Calculated properties

In the lab, SrGa2O4 (phase not stated) shows an optical gap of 4.7 eV (optical absorption). We ran HSE06 on SrGa2O4 in I-4 and found that its theoretical energy gap is 4.8 eV. We ran HSE06+D3 on Sn₆Ga₂CdHg₂I₁₄Br₂Cl₈ in P-1, #2 and found that its theoretical energy gap is 2.5 eV. When Sr9Y2Bi2Se9 in C2/m is calculated with r²SCAN, the theoretical energy gap is 1.2 eV. We ran r²SCAN on the thorium indium arsenide Th₅InAs₄ in R-3m, #166 and found that its theoretical energy gap is 0.0 eV. We ran HSE06 on the magnesium aluminum tin nitride MgAl₂SnN₄ in Pmn2₁, #31 and found that its theoretical energy gap is 3.6 eV. We ran HSE06 on Ga₃Si₄S₃ in P-3m1, #164 and found that its theoretical energy gap is 1.2 eV. We ran HSE06 on Rb2Zn2ThSe3S2 in Cmcm and found that its theoretical energy gap is 2.2 eV. We ran HSE06 on PtSnS4 in P-3m1 and found that its theoretical energy gap is 1.6 eV. We ran HSE06 on Mn₄Fe(OH)₁₀F₉·2H₂O in P1, #1 and found that its theoretical energy gap is 3.0 eV. When scandium orthoaluminate perovskite is calculated with evGW0, the theoretical energy gap is 8.2 eV. We ran HSE06 on Dy₂Cs₂SeS₃ in R-3m, #166 (remark: 4f levels left out) and found that its theoretical energy gap is 2.8 eV. When the rubidium tin arsenide RbSn₂As₂ in R-3m, #166 is calculated with r²SCAN+rVV10, the theoretical energy gap is 0.0 eV.